Calculated properties

## GeSi2O6 (C222)
DFT-LDA results
formation energy from the elements: -2.7 eV/atom